1. ZnMnF4 (Cmmm): r²SCAN+U calculated band gap E_g 2.97 eV